Sr₄Zn₂As₂BiSb (Cm, no. 8) by r2SCAN0 (remark: doubtful: it includes the strain energy of another functional's geometry) -> energy of mixing from Sr2ZnAsBi and Sr2ZnAsSb in the Cmc21 structure 0.522 meV/atom